Computed values

| crystal | space group | case | method | result |
|---|---|---|---|---|
| Ta2Cr3 | I4/mmm | on the lattice of V2Cr3 | r2SCAN meta-GGA | density of states within about 0.2 eV of the Fermi level 0.541 states/eV per atom |
| rhombohedral Co4NiCu3 | R-3m | - | DFT (PBEsol) | density of states within about 0.2 eV of the Fermi level 1.046 states/eV per atom; spin polarisation near the Fermi level -70.78 %; largest spin moment on one atom 1.651 μB |
| orthorhombic ZrV2C2 | Immm | at the lattice parameters of ZrNb2C2 | rev-vdW-DF2 | density of states within about 0.2 eV of the Fermi level 0.481 states/eV per atom |
| tetragonal Nb5CuAl4 | P4/mmm | +1.6% (110) biaxial strain | optPBE-vdW | density of states within about 0.2 eV of the Fermi level 0.600 states/eV per atom; energy relative to the unstrained cell 1.221 meV/atom; mean in-plane stress, positive in tension 0.992 GPa |